Calculated properties

At the RPBE on rescaled PBEsol geometries level, the step along [-12-10] (that of faces tilted towards (0001)) on the (10-11) surface of Co (P63/mmc) (unreconstructed, terrace ending in a close pair of planes, one layer high, from the vicinal (20-23) surface with terraces 10.0 Å wide, lowest-energy edge termination in PBEsol, whose least coordinated atom is Co with 7 neighbours) (remark: the same calculation in r2SCAN+rVV10 missed its lab check; depends on the convention for the terraces' area, here their perpendicular projection) shows a step energy per repeat unit along the edge of 195 meV and a step energy per unit length of 77.7 meV/Å.
According to harmonic transition-state theory on RPBE//rev-vdW-DF2, AlH(CH3)2(ads) → Al(CH3)2(ads) + H(ads) on acac-precovered (2.4 nm⁻²) Al/Ni-terminated NiAl(110) (1.64 nm² cell, acac: acetylacetonate) has a log10 γ (reaction probability per gas-phase collision with the surface, no blocking by the layer, 300 °C) of -2.9.